{"compound": "N at the Σ19 (116)[1-10] symmetric tilt grain boundary in bcc W", "system": "interstitial, 3.23 solute atoms per nm²", "method": "DFT-r2SCAN", "shortest nitrogen-tungsten distance [Å]": 2.04, "Bader-analysis charge state of the nitrogen solute (negative = electrons gained) [e]": -1.52, "change in grain boundary normal expansion with respect to the clean boundary [Å]": 0.08}